## hydroxylated monoclinic HfO2(-111) surface (2.3 terminal OH/nm², 2.3 bridging OH/nm²), surface O atom (bonded to 2 Hf, and to S of the adsorbate; accepting an H bond from O; 0.5 Å below the adsorbate-free surface's top heavy atom) beside reacted SF4 (split into F3S (on O) and F (on Hf)), coverage = 0.76/nm2
PBEsol ΔSCF on r2SCAN+rVV10 geometries results
remark: its lab check passed, but had no case like this; other products may be lower
EB(O 1s) (adsorbate-free surface E_vac = 0, calibrated to one experimental line): 536.31 eV
O 1s BE shift from the substrate signal: 0.96 eV